Formula & Symmetry & Case & Theory & Remark & Result \\
\hline
In3 Sb3 Sc10 & P-62m & Hf substitutional on Sc (next to 3 In, 3 Sb and 2 Sc), 1 in 20 & DFT-PBEsol & - & electronic density of states near the Fermi level (within about 0.4 eV) 0.860 states/eV per atom \\
Ba2TaRuO6 & P4/mmm & neutral H interstitial, 30-atom cell & DFT-PBEsol & - & electronic density of states near the Fermi level (within about 0.4 eV) 0.196 states/eV per atom; spin polarization near the Fermi level -24.08 %; total spin magnetic moment of the cell 1.956 Bohr magnetons; largest atomic spin magnetic moment 0.610 Bohr magnetons \\
Ca1 Cu2 O3 & Pmmn & Pb substitutional on Cu, 1 in 16 & BEEF-vdW & - & electronic density of states near the Fermi level (within about 0.4 eV) 0.298 states/eV per atom \\
Al1 Ca1 Cu2 S4 & I-42m & Ge substitutional on Al, 1 in 4 & hybrid DFT (HSE06) & - & electronic density of states near the Fermi level (within about 0.4 eV) 0.282 states/eV per atom \\
plutonium(III) chloride & P6_3/m & - & DFT-PBEsol & doubtful & electronic density of states near the Fermi level (within about 0.4 eV) 1.759 states/eV per atom; spin polarization near the Fermi level 100 % \\
Co1 Fe1 Hf1 Si2 & I-4m2 & - & hybrid DFT (HSE06) & - & electronic density of states near the Fermi level (within about 0.4 eV) 0.286 states/eV per atom \\
Ni2 Pd1 Sn1 & P4/mmm & In substitutional on Sn, 12.5% In & hybrid DFT (HSE06) & - & electronic density of states near the Fermi level (within about 0.4 eV) 0.521 states/eV per atom \\
Pd5AuCu2 & I4/mmm & - & r2SCAN+rVV10 & - & electronic density of states near the Fermi level (within about 0.4 eV) 0.807 states/eV per atom \\